Simulation summary

BiCuO3 in P21/c; r²SCAN; lattice vibrational free energy at 50 K: 60 meV atom⁻¹; lattice vibrational free energy at 100 K: 57 meV atom⁻¹; lattice vibrational free energy at 200 K: 45 meV atom⁻¹; lattice vibrational free energy at 298 K: 25 meV atom⁻¹; lattice vibrational free energy at 600 K: -74 meV atom⁻¹; lattice vibrational free energy at 1000 K: -261 meV atom⁻¹
clinopyroxene CaGe₂MgO₆; r²SCAN; lattice vibrational free energy at 50 K: 73 meV atom⁻¹; lattice vibrational free energy at 100 K: 72 meV atom⁻¹; lattice vibrational free energy at 200 K: 64 meV atom⁻¹; lattice vibrational free energy at 298 K: 49 meV atom⁻¹; lattice vibrational free energy at 600 K: -31 meV atom⁻¹; lattice vibrational free energy at 1000 K: -192 meV atom⁻¹